CaLaAgSi3 (space group Fmmm) was studied in r2SCAN meta-GGA, where its Tc (μ* = 0.10) equals 2.5 K and its Tc (μ* = 0.16) equals 0.78 K.
Within r2SCAN and PBEsol+U, La2ScCrS6 (space group P21/c) is found to have a band center of the strongest IR absorption of 231 cm⁻¹, an infrared intensity IIR of the strongest IR-active phonon of 1223 km/mol, a total IR intensity of 6986 km/mol and a highest LO frequency of the IR-active modes of 376 cm⁻¹.
Within r2SCAN and PBEsol+U, MgAlCrS4 (space group Imma) is found to have a band center of the strongest IR absorption of 335 cm⁻¹, an infrared intensity IIR of the strongest IR-active phonon of 621 km/mol, a total IR intensity of 3261 km/mol and a highest LO frequency of the IR-active modes of 438 cm⁻¹.
Tl2MnF5·H2O (space group Cmcm) was studied in HSE06 hybrid DFT, where its electronic part of the relative permittivity (εel) equals 2.95, its index of refraction (n) equals 1.72, its refractive index anisotropy (Δn) equals 0.056, its sub-bandgap reflectance equals 0.070 and its electronic polarizability equals 14.2 Å³ per formula unit.
Within r2SCAN + SOC, holes in MgZn2S3 (space group Imm2) is found to have a Seebeck coefficient at 900 K and a carrier concentration of 1e+18 cm⁻³ of 770 uV/K, a Seebeck coefficient at 900 K and a carrier concentration of 1e+19 cm⁻³ of 572 uV/K, a Seebeck coefficient at 900 K and a carrier concentration of 1e+20 cm⁻³ of 375 uV/K and a Seebeck coefficient at 900 K and a carrier concentration of 1e+21 cm⁻³ of 186 uV/K.
Within r2SCAN meta-GGA, Ba2PtHfO6 (space group Fm-3m) (at 600 K) is found to have a median mean free path of heat carriers of 11 nm, a median heat-carrier speed of 2.8 km s⁻¹ and a median phonon scattering time for heat-carrying modes of 5.1 ps.
Cu3NbSeS3 (space group R3m) was studied in r2SCAN meta-GGA (remark: signs depend on the cell's orientation), where its d33 (SHG) equals 8.54 pm/V, its d31 (SHG) equals -7.36 pm/V and its d22 (SHG) equals -5.27 pm/V.
Within r2SCAN+rVV10, Pt2IrO6 (space group C2/m) (at 600 K) is found to have a lattice contribution to the thermal conductivity parallel to a of 42 W/mK, a κph ∥ b of 60 W/mK and a lattice part of the thermal conductivity along c of 33 W/mK.